First-principles data

formula  space group  method  hole mass (along b) [m_e]  hole mass (at 7° from [101]) [m_e]  hole mass (at 16° from [10−1]) [m_e]
monoclinic Li₂B₂Se₅  C2/c  DFT (r2SCAN)  0.70  0.91  2.0